Computed values

CdGa2SiAs4 [I-42m] by a calculation of effective masses (r2SCAN on HSE06's structure, without spin-orbit coupling) => smallest principal effective mass of holes 0.28 m₀, hole effective mass in the heaviest direction 0.42 m₀, energy separation between the highest and second-highest valence bands at the VBM k-point 0.12 eV, smallest vertical gap to the next band up among states near the conduction band edge 0.80 eV, minimum VB1–VB2 splitting over states near the VBM 0.04 eV, energy separation between the CBM and the opposite-spin conduction band edge 0.00 eV
AlGeSe [P-3m1] by a calculation of effective masses (r2SCAN on HSE06+D3's structure, without spin-orbit coupling) => smallest principal effective mass of holes 0.26 m₀, energy separation between the highest and second-highest valence bands at the VBM k-point 0.00 eV, smallest vertical gap to the next band up among states near the conduction band edge 0.22 eV, minimum VB1–VB2 splitting over states near the VBM 0.00 eV
InPSZn [R3m] by a calculation of effective masses (r2SCAN on HSE06's structure, without spin-orbit coupling) => smallest principal effective mass of holes 0.35 m₀, hole effective mass in the heaviest direction 2.48 m₀, energy separation between the highest and second-highest valence bands at the VBM k-point 0.00 eV, smallest vertical gap to the next band up among states near the conduction band edge 1.18 eV, minimum VB1–VB2 splitting over states near the VBM 0.00 eV, average effective mass of the heavier carrier (r2SCAN) 0.48 m₀
NaNbO2 [P-6m2] by a calculation of effective masses (r2SCAN on HSE06's structure, without spin-orbit coupling) => smallest principal effective mass of holes 0.64 m₀, hole effective mass in the heaviest direction 1.05 m₀, hole density-of-states effective mass 0.73 m₀, energy separation between the highest and second-highest valence bands at the VBM k-point 3.00 eV, minimum VB1–VB2 splitting over states near the VBM 3.00 eV
HfO6TaY [C2/c] by a calculation of effective masses (r2SCAN on HSE06's structure, without spin-orbit coupling) => smallest principal effective mass of holes 0.55 m₀, energy separation between the highest and second-highest valence bands at the VBM k-point 0.42 eV, smallest vertical gap to the next band up among states near the conduction band edge 0.42 eV, minimum VB1–VB2 splitting over states near the VBM 0.28 eV, energy separation between the CBM and the opposite-spin conduction band edge 0.00 eV, energy separation between the VBM and the opposite-spin valence band edge 0.00 eV
InBr [Cmcm] by a calculation of effective masses (r2SCAN on HSE06+D3's structure, without spin-orbit coupling) => smallest principal effective mass of holes 0.15 m₀, hole effective mass in the heaviest direction 0.93 m₀, hole density-of-states effective mass 0.54 m₀, energy separation between the highest and second-highest valence bands at the VBM k-point 1.58 eV, minimum VB1–VB2 splitting over states near the VBM 1.37 eV
BeLiSb [P6_3mc] by a calculation of effective masses (r2SCAN on HSE06's structure, without spin-orbit coupling) => smallest principal effective mass of holes 0.10 m₀, hole effective mass in the heaviest direction 0.55 m₀, energy separation between the highest and second-highest valence bands at the VBM k-point 0.16 eV, smallest vertical gap to the next band up among states near the conduction band edge 0.68 eV, minimum VB1–VB2 splitting over states near the VBM 0.08 eV, average effective mass of the heavier carrier (r2SCAN) 0.36 m₀
BrCuSeZn [Pmmn] by a calculation of effective masses (r2SCAN on HSE06+D3's structure, without spin-orbit coupling) => smallest principal effective mass of holes 0.34 m₀, hole effective mass in the heaviest direction 45.5 m₀, energy separation between the highest and second-highest valence bands at the VBM k-point 0.69 eV, smallest vertical gap to the next band up among states near the conduction band edge 1.76 eV, minimum VB1–VB2 splitting over states near the VBM 0.60 eV